DFT results

LaAg6Al2 (P4/mmm, tetragonal) was studied in DFT-r2SCAN, where its spectral width of the hyperbolic regime equals 0.00 eV and its absorptive part ε2 of the interband dielectric function averaged from 800 to 2500 nm equals 46.
Within DFT-r2SCAN, LaTa4N6 (Cmcm) is found to have an ωp of 2.88 eV, a root-mean-square Fermi velocity of 4.47 ×10⁵ m/s, an electrical resistivity times electron MFP of 30.2 ×10⁻¹⁶ Ω m², a min. plasma freq. of 1.28 eV, a largest intraband plasma frequency of 4.65 eV and a ρλ product along the best axis of 12.5 ×10⁻¹⁶ Ω m².